| formula | space group | case | lab value | method | result |
|---|---|---|---|---|---|
| GdYIn2Al4 | P4/mmm | 1 + 1 superlattice | - | PBEsol | density 5.898 g/cm³; mean distance to the nearest neighbour 3.064 Å; lattice constant a 4.378 Å; lattice constant c 8.575 Å; mean distance from Y to its 12 nearest neighbours 3.074 Å; mean distance from Gd to its 12 nearest neighbours 3.075 Å |
| MgVIrZn | No. 216 | - | - | r²SCAN | density 9.694 g/cm³; mean distance to the nearest neighbour 2.646 Å; lattice constant a 6.110 Å; mean distance from V to its 8 nearest neighbours 2.646 Å |
| ordered Ta$_{0.5}$Nb$_{0.5}$S$_2$ | No. 160 | (2+2) SL | - | r2SCAN+D3(BJ) | density 5.798 g/cm³; mean distance to the nearest neighbour 2.468 Å; lattice constant a 3.345 Å; lattice constant c 71.32 Å; mean distance from Ta to its 6 nearest neighbours 2.466 Å; mean distance from Nb to its 6 nearest neighbours 2.470 Å |
| Ti$_2$ZnCdMg$_4$ | No. 123 | (2+2) SL | - | PBEsol | density 4.181 g/cm³; mean distance to the nearest neighbour 2.913 Å; lattice constant a 4.119 Å; lattice constant c 17.35 Å; mean distance from Zn to its 12 nearest neighbours 2.940 Å; mean distance from Cd to its 12 nearest neighbours 2.991 Å |
| Cu$_2$O$_3$ | No. 43 | - | - | r²SCAN | density 5.929 g/cm³; mean distance to the nearest neighbour 1.823 Å; lattice constant a 9.617 Å; lattice constant b 11.96 Å; lattice constant c 3.412 Å; mean distance from Cu to its 4 nearest neighbours 1.853 Å |
| Ti$_2$Rh | No. 12 | - | Ti2Rh (phase not stated): density 6.76 g/cm³ | r²SCAN | density 7.084 g/cm³; mean distance to the nearest neighbour 2.599 Å; lattice constant a 9.911 Å; lattice constant b 3.126 Å; lattice constant c 6.235 Å; β of the conventional cell 105.4 ° |
| IrRhGe$_2$ | No. 26 | (1+1) SL | - | r²SCAN | density 11.90 g/cm³; mean distance to the nearest neighbour 2.478 Å; lattice constant a 3.446 Å; lattice constant b 6.347 Å; lattice constant c 5.618 Å; mean distance from Ir to its 10 nearest neighbours 2.718 Å |
| ordered GeS$_{0.5}$Te$_{0.5}$ | No. 6 | - | - | r2SCAN+rVV10 | density 4.924 g/cm³; mean distance to the nearest neighbour 2.518 Å; lattice constant a 6.508 Å; lattice constant b 3.881 Å; lattice constant c 8.357 Å; β of the conventional cell 103.1 ° |
| In4HgSeTeS | P2/m | 3 + 3 superlattice | - | r²SCAN | density 7.061 g/cm³; mean distance to the nearest neighbour 2.894 Å; lattice constant a 7.390 Å; lattice constant b 4.128 Å; lattice constant c 20.78 Å; β of the conventional cell 91.18 ° |
| CrFeIr6 | P4/mmm | 1 + 1 superlattice | - | PBEsol | density 19.44 g/cm³; mean distance to the nearest neighbour 2.659 Å; lattice constant a 5.344 Å; lattice constant c 3.772 Å; mean distance from Cr to its 12 nearest neighbours 2.663 Å; mean distance from Fe to its 12 nearest neighbours 2.677 Å |
| W$_4$BC | No. 29 | (2+2) SL | - | r²SCAN | density 16.45 g/cm³; mean distance to the nearest neighbour 2.124 Å; lattice constant a 6.120 Å; lattice constant b 9.459 Å; lattice constant c 5.288 Å; mean distance from C to its 6 nearest neighbours 2.126 Å |
| In2BrCl | Pmmn | 4 + 4 superlattice | - | PBEsol | density 4.394 g/cm³; mean distance to the nearest neighbour 3.151 Å; lattice constant a 4.490 Å; lattice constant b 6.413 Å; lattice constant c 18.11 Å; mean distance from Br to its 6 nearest neighbours 3.236 Å |
| WMoRuRh | No. 123 | (4+4) SL | - | r²SCAN | density 13.70 g/cm³; mean distance to the nearest neighbour 2.742 Å; lattice constant a 2.750 Å; lattice constant c 31.02 Å; mean distance from Rh to its 12 nearest neighbours 2.751 Å; mean distance from Ru to its 12 nearest neighbours 2.744 Å |
| TaVIr$_2$ | No. 123 | (1+1) SL | - | r²SCAN | density 17.32 g/cm³; mean distance to the nearest neighbour 2.668 Å; lattice constant a 2.828 Å; lattice constant c 7.390 Å; mean distance from V to its 12 nearest neighbours 2.686 Å; mean distance from Ta to its 12 nearest neighbours 2.832 Å |
| BaPt$_2$CuAgAu | No. 66 | (1+1) SL | - | r²SCAN | density 12.36 g/cm³; mean distance to the nearest neighbour 2.790 Å; lattice constant a 5.450 Å; lattice constant b 10.03 Å; lattice constant c 8.810 Å; mean distance from Cu to its 8 nearest neighbours 2.733 Å |
| CaPt$_2$Sb$_2$ | No. 129 | - | - | r²SCAN | density 9.845 g/cm³; mean distance to the nearest neighbour 2.781 Å; lattice constant a 4.631 Å; lattice constant c 10.60 Å; mean distance from Ca to its 18 nearest neighbours 3.577 Å |
| hexagonal CsCdBr$_3$ | - | - | density 4.77 g/cm³ (hexagonal), a = 7.681, c = 6.726 Å (hexagonal) | HSE06 | density 4.412 g/cm³; mean distance to the nearest neighbour 3.017 Å; lattice constant a 7.843 Å; lattice constant c 6.853 Å; mean distance from Cd to its 6 nearest neighbours 2.791 Å |
| V$_4$InGaC$_2$ | No. 187 | (1+1) SL | - | r²SCAN | density 6.824 g/cm³; mean distance to the nearest neighbour 2.216 Å; lattice constant a 2.968 Å; lattice constant c 13.15 Å; mean distance from Ga to its 12 nearest neighbours 2.831 Å; mean distance from In to its 12 nearest neighbours 2.937 Å |
| Li4ReWS6 | R-3 | 1 + 1 superlattice | - | r²SCAN | density 5.461 g/cm³; mean distance to the nearest neighbour 2.442 Å; lattice constant a 6.059 Å; lattice constant c 16.93 Å; mean distance from Re to its 6 nearest neighbours 2.421 Å; mean distance from W to its 6 nearest neighbours 2.427 Å |
| Ag$_2$BiSb | No. 28 | (2+2) SL | - | r²SCAN | density 9.468 g/cm³; mean distance to the nearest neighbour 2.884 Å; lattice constant a 5.868 Å; lattice constant b 7.679 Å; lattice constant c 8.509 Å; mean distance from Bi to its 12 nearest neighbours 3.427 Å |
| ordered Al$_{0.5}$Ga$_{0.5}$N | No. 160 | (2+2) SL | - | r²SCAN | density 4.741 g/cm³; mean distance to the nearest neighbour 1.907 Å; lattice constant a 3.137 Å; lattice constant c 30.75 Å; mean distance from Ga to its 4 nearest neighbours 1.939 Å; mean distance from Al to its 4 nearest neighbours 1.904 Å |
| Nb$_2$Ta$_2$AlGa | No. 164 | (2+2) SL | - | r²SCAN | density 10.52 g/cm³; mean distance to the nearest neighbour 2.696 Å; lattice constant a 4.644 Å; lattice constant c 10.89 Å; mean distance from Al to its 11 nearest neighbours 2.868 Å; mean distance from Ga to its 11 nearest neighbours 2.865 Å |
| Cr$_2$B | No. 140 | - | density 6.53 g/cm³ (tetragonal), a = 5.18, c = 4.32 Å (CuAl2 type) | r²SCAN | density 6.883 g/cm³; mean distance to the nearest neighbour 2.161 Å; lattice constant a 5.109 Å; lattice constant c 4.244 Å; mean distance from Cr to its 15 nearest neighbours 2.511 Å |
| Ti$_2$WAl$_2$Ga | No. 12 | - | - | r²SCAN | density 6.972 g/cm³; mean distance to the nearest neighbour 2.689 Å; lattice constant a 8.776 Å; lattice constant b 5.116 Å; lattice constant c 5.181 Å; β of the conventional cell 124.3 ° |
| Hf$_2$Ta$_2$WRu | No. 123 | (1+1) SL | - | r²SCAN | density 15.60 g/cm³; mean distance to the nearest neighbour 2.786 Å; lattice constant a 3.250 Å; lattice constant c 10.11 Å; mean distance from Ta to its 14 nearest neighbours 3.047 Å; mean distance from Hf to its 14 nearest neighbours 3.056 Å |
| WV4Al | F-43m | - | - | r²SCAN | density 8.201 g/cm³; mean distance to the nearest neighbour 2.583 Å; lattice constant a 6.951 Å; mean distance from V to its 6 nearest neighbours 2.457 Å |
| Sr$_2$Sb$_2$O$_4$BrCl | No. 2 | (2+2) SL | - | HSE06 | density 4.483 g/cm³; mean distance to the nearest neighbour 2.290 Å; lattice constant a 7.077 Å; lattice constant b 7.732 Å; lattice constant c 8.339 Å; mean distance from Cl to its 3 nearest neighbours 2.997 Å |
| triclinic Sr2BaTeSeS | P1 | periodic 2/2 multilayer | - | HSE06 | density 4.503 g/cm³; mean distance to the nearest neighbour 3.115 Å; lattice constant a 7.932 Å; lattice constant b 7.939 Å; lattice constant c 15.14 Å; mean distance from S to its 6 nearest neighbours 3.164 Å |
| VCoSiGe | No. 11 | (2+2) SL | - | r²SCAN | density 6.831 g/cm³; mean distance to the nearest neighbour 2.391 Å; lattice constant a 7.154 Å; lattice constant b 3.565 Å; lattice constant c 8.029 Å; β of the conventional cell 90.05 ° |
| Pt$_2$Co$_3$Cu$_3$ | No. 166 | (2+2) SL | - | PBEsol | density 13.03 g/cm³; mean distance to the nearest neighbour 2.504 Å; lattice constant a 5.148 Å; lattice constant c 25.25 Å; mean distance from Cu to its 12 nearest neighbours 2.594 Å; mean distance from Co to its 12 nearest neighbours 2.556 Å |
| SrCuSi$_2$ | No. 63 | - | - | r²SCAN | density 4.495 g/cm³; mean distance to the nearest neighbour 2.601 Å; lattice constant a 4.327 Å; lattice constant b 17.58 Å; lattice constant c 4.029 Å; mean distance from Sr to its 15 nearest neighbours 3.276 Å |
| Ti$_2$Sb | No. 194 | - | - | r²SCAN | density 6.632 g/cm³; mean distance to the nearest neighbour 2.757 Å; lattice constant a 4.757 Å; lattice constant c 5.558 Å; mean distance from Sb to its 11 nearest neighbours 2.933 Å |